crystal & space group & case & theory & remark & result \\
\hline
CuAg & P4/nmm & - & r2SCAN meta-GGA & - & energy of formation 0.04 eV per atom \\
Sr2PbV2O8(10-11) surface & R3m & - & r2SCAN+U & perhaps lowered by a distortion & surface energy 0.59 J/m² \\
pseudowollastonite-type BaGeO3 & C2/c & - & r2SCAN meta-GGA & - & volume 18.3 Å³ per atom \\
HfTa2W3N3 & Pmmn & neutral Ta vacancy, Ta-rich & r2SCAN meta-GGA & - & defect formation energy 3.04 eV \\